Calculations on the LaGaSe2(0001) surface in R-3m with r²SCAN+rVV10 yield a VBM depth below vacuum (semi-local functional) of 4.63 eV and an electron affinity at the semilocal level of 3.44 eV.
Calculations on the Ag2CdGeTe2Se2(100) surface in C2 with r²SCAN+rVV10 yield a VBM depth below vacuum (semi-local functional) of 4.93 eV and an electron affinity at the semilocal level of 4.55 eV.
Calculations on the AgMg2AlS4(110) surface in Pmn21 with r²SCAN+rVV10 yield a VBM depth below vacuum (semi-local functional) of 6.38 eV and an electron affinity at the semilocal level of 3.23 eV.
With r²SCAN+rVV10, we obtain for the beta-sodium gallate(100) surface (atoms: as cut) a VBM depth below vacuum (semi-local functional) of 6.62 eV and an electron affinity at the semilocal level of 3.10 eV.
Calculations on the Mg5HgO6(10-1) surface in C2/m (atoms: as cut) with r2SCAN meta-GGA yield a VBM depth below vacuum (semi-local functional) of 4.31 eV and an electron affinity at the semilocal level of 2.16 eV.
Calculations on the LiTlCdSe3(010) surface in Cm (atoms: as cut) with r²SCAN+rVV10 yield a VBM depth below vacuum (semi-local functional) of 5.40 eV and an electron affinity at the semilocal level of 4.47 eV.
With r2SCAN meta-GGA, we obtain for the MgTe2O5(001) surface in Pbcn a VBM depth below vacuum (semi-local functional) of 4.70 eV and an electron affinity at the semilocal level of 1.96 eV.
Calculations on the orthorhombic magnesium germanium nitride(010) surface (against: GaN) with r2SCAN meta-GGA yield a VBM depth below vacuum (semi-local functional) of 5.93 eV and an electron affinity at the semilocal level of 2.59 eV.
Calculations on the bismuth oxyselenide(001) surface in I4/mmm (against: CdTe) with r²SCAN+rVV10 (remark: about 1.2 eV less on a face of like energy) yield a VBM depth below vacuum (semi-local functional) of 5.66 eV and an electron affinity at the semilocal level of 4.79 eV. In experiments on Bi2O2Se (I4/mmm), the ionisation energy is 5.1 eV (n-type, valence band level).
Calculations on the TlTbSe2(10-14) surface in R-3m (against: GaAs) with r²SCAN+rVV10 (remark: 4f levels left out) yield a VBM depth below vacuum (semi-local functional) of 4.22 eV and an electron affinity at the semilocal level of 2.79 eV.
Calculations on the aluminum telluride(0001) surface in R-3c (atoms: as cut) with r²SCAN+rVV10 yield a VBM depth below vacuum (semi-local functional) of 4.81 eV and an electron affinity at the semilocal level of 4.24 eV.
With r2SCAN meta-GGA, we obtain for the (001) surface of BaSrMgWO6 in P4/nmm (remark: from the mean of two faces 2.0 eV apart; about 1.6 eV less on a face of like energy) a VBM depth below vacuum (semi-local functional) of 5.20 eV and an electron affinity at the semilocal level of 1.82 eV.
With r²SCAN+rVV10, we obtain for the cubic double perovskite Ba2ScTaO6(100) surface (atoms: as cut, against: Si) (remark: from the mean of two faces 2.2 eV apart) a VBM depth below vacuum (semi-local functional) of 4.72 eV, an electron affinity at the semilocal level of 1.08 eV, a semilocal conduction band offset relative to Si of 3.50 eV, an energy barrier for hole transfer from silicon with no hybrid-functional correction of -0.59 eV and a minimum band offset relative to Si (semilocal DFT) of -0.59 eV.
With r²SCAN+rVV10, we obtain for the HoClF2(210) surface in Pnma (remark: 4f levels left out) a VBM depth below vacuum (semi-local functional) of 8.28 eV and an electron affinity at the semilocal level of 2.44 eV.
Calculations on the inverse spinel nickel gallate(110) surface in Imma with r²SCAN+U+rVV10 yield a VBM depth below vacuum (semi-local functional) of 5.98 eV and an electron affinity at the semilocal level of 3.94 eV.
Calculations on the RbCrV2O7(001) surface in P2/c with r²SCAN+rVV10 yield a VBM depth below vacuum (semi-local functional) of 5.69 eV and an electron affinity at the semilocal level of 4.38 eV.
With r²SCAN+rVV10, we obtain for the MgIn2Te2Se2(0001) surface in P-3m1 a VBM depth below vacuum (semi-local functional) of 5.51 eV and an electron affinity at the semilocal level of 3.83 eV.
Calculations on the ordered Sc0.5In0.5N(110) surface in Pmc21 with r2SCAN meta-GGA yield a VBM depth below vacuum (semi-local functional) of 4.79 eV and an electron affinity at the semilocal level of 2.69 eV.
Calculations on the Bi3AlO6(010) surface in Cmc21 with r²SCAN+rVV10 (remark: the crystal distorts in a learned potential) yield a VBM depth below vacuum (semi-local functional) of 6.28 eV and an electron affinity at the semilocal level of 3.40 eV.
Calculations on the LaHfSbO6(0001) surface in P312 (atoms: as cut, against: SiC) with r2SCAN meta-GGA yield a VBM depth below vacuum (semi-local functional) of 2.76 eV and an electron affinity at the semilocal level of -1.39 eV.
Calculations on the rhombohedral aluminum carbide(11-20) surface in R-3m with r²SCAN+rVV10 yield a VBM depth below vacuum (semi-local functional) of 4.74 eV and an electron affinity at the semilocal level of 3.06 eV.
Calculations on the Pb2UO5(011) surface in P21/c with r²SCAN+rVV10 yield a VBM depth below vacuum (semi-local functional) of 5.55 eV and an electron affinity at the semilocal level of 3.79 eV.
With r²SCAN+rVV10, we obtain for the (310) surface of AgZnInTe3 in C2221 a VBM depth below vacuum (semi-local functional) of 5.22 eV and an electron affinity at the semilocal level of 4.27 eV.
With r²SCAN+rVV10, we obtain for the (100) surface of Cs2BaP2O7 in P21/c (atoms: as cut) a VBM depth below vacuum (semi-local functional) of 5.21 eV and an electron affinity at the semilocal level of -0.26 eV.
With r²SCAN+rVV10, we obtain for the Na3Ca3AlSb4(10-10) surface in P63mc (atoms: as cut, against: water) a VBM depth below vacuum (semi-local functional) of 2.23 eV and an electron affinity at the semilocal level of 1.63 eV.
Calculations on the Sc3GaO6(111) surface in Ia-3 with r2SCAN meta-GGA yield a VBM depth below vacuum (semi-local functional) of 6.76 eV and an electron affinity at the semilocal level of 3.46 eV.
Calculations on the Mg2HgCdSe4(110) surface in I-42m (atoms: as cut) with r²SCAN+rVV10 (remark: from the mean of two faces 0.9 eV apart) yield a VBM depth below vacuum (semi-local functional) of 5.38 eV and an electron affinity at the semilocal level of 3.88 eV.
With r²SCAN+rVV10, we obtain for the (0001) surface of CdGeO3 ilmenite in R-3 (atoms: as cut, against: water) a VBM depth below vacuum (semi-local functional) of 4.38 eV and an electron affinity at the semilocal level of 2.04 eV.
With r²SCAN+rVV10, we obtain for the ZrSnF6(001) surface in P2/c a VBM depth below vacuum (semi-local functional) of 7.96 eV and an electron affinity at the semilocal level of 3.69 eV.
Calculations on the (11-20) surface of MgMoN2 in P63/mmc with r²SCAN+rVV10 yield a VBM depth below vacuum (semi-local functional) of 3.27 eV and an electron affinity at the semilocal level of 2.41 eV.
With r²SCAN+rVV10, we obtain for the (010) surface of SrGeSe2 in P21/c a VBM depth below vacuum (semi-local functional) of 4.30 eV and an electron affinity at the semilocal level of 2.44 eV.
Calculations on the (001) surface of BaPbSi2O6 in P21 with r²SCAN+rVV10 yield a VBM depth below vacuum (semi-local functional) of 5.08 eV and an electron affinity at the semilocal level of 1.13 eV.